DFT results

According to r2SCAN+rVV10, the reaction Si-CH3 + NH3 → Si-NH2 + CH4 of one molecule with one Si-CH3 bond in organosilicate glass (SiCOH) with one methyl group to three Si (modelled as Si30C10O55H30) (at one 1.83 Å bond picked as typical, with the attacked Si bonded to 3 O and 1 C, and the leaving C to 3 H and 1 Si at angles of 109°, 111° and 112° to the bond, with the molecule beside it, before it reacts) (remark: the glass is a bond-switching model) has a net Bader charge of the silicon atom under attack of 3.16 e, a QTAIM charge of the leaving C atom of -0.83 e, a Bader effective charge of the N atom originating from the molecule of -1.18 e and an atoms-in-molecules (AIM) net charge of the transferred hydrogen of 0.38 e.

At the r²SCAN level, Nb5Si3 (pentaniobium trisilicide) (space group I4/mcm, No. 140) (relaxed using the r2SCAN functional) shows a G/A (ballistic) across (001) of 0.434 ×10¹⁵ S/m², a G/A (ballistic) across (100) of 0.409 ×10¹⁵ S/m², a G/A (ballistic) across (110) of 0.415 ×10¹⁵ S/m², a G/A (ballistic) across (101) of 0.418 ×10¹⁵ S/m² and a G/A (ballistic) across (111) of 0.418 ×10¹⁵ S/m².

According to scalar-relativistic r2SCAN, the Si + Tl system (two neutral atoms in free space) (most stable electronic state found within the spin-unrestricted approach) has a total spin squared ⟨S²⟩ at an interatomic distance of 0.25 Å of 0.76, a total spin squared ⟨S²⟩ at an interatomic distance of 0.3 Å of 0.75, a total spin squared ⟨S²⟩ at an interatomic distance of 0.35 Å of 0.75, a total spin squared ⟨S²⟩ at an interatomic distance of 0.4 Å of 0.75, a total spin squared ⟨S²⟩ at an interatomic distance of 0.45 Å of 0.75 and a total spin squared ⟨S²⟩ at an interatomic distance of 0.5 Å of 0.75.

At the DFT-LDA level, wurtzite AlN with B on 12.5% of the cation sites (stress-free, one quasi-random Al42B6N48 cell) (remark: the same calculation in r2SCAN+rVV10 missed its lab check) shows a high-frequency dielectric constant perpendicular to the c axis of 4.56 and an optical dielectric constant along the c-axis of 4.77.